Computed values

r2SCAN meta-GGA gives the 24 In atoms in a-InGaZnO4 (cooling rate 270 K/ps) (pristine structure from quench run 8) (remark: not checked against measurements; a learned potential made the glass) a mean In 1s core-level binding-energy shift in the initial-state approximation for the 15 sites bonded to 5 O, with respect to the mean of all In sites of 0.10 eV and a mean In 1s core-level binding-energy shift in the initial-state approximation for the 9 sites bonded to 6 O, with respect to the mean of all In sites of -0.16 eV.